PBEsol gives tetragonal ordered In0.5Al0.5N (I-42d, no. 122) (remark: without LO-TO splitting) a highest phonon wavenumber at q = 0 (without LO–TO splitting) of 696 cm^-1.
HSE06 gives rock-salt lithium hydride a theoretical electronic band gap of 4.0 eV.